the reaction WCl6* → WCl5* + Cl* on Si-terminated tetragonal WSi2(112) precovered with 4.8 CH3 per nm² (surface cell area 1.24 nm²) was studied in r2SCAN+rVV10//rev-vdW-DF2 (remark: the same calculation in rev-vdW-DF2 missed its lab check on clean surfaces' barriers; an adsorbed state may be short-lived; the barrier may be too high, as the path starts above the reactants' lowest state; the layer rearranges into a higher form than its reference, and a lower one may exist), where its reverse reaction barrier with respect to separately adsorbed products equals 0.45 eV.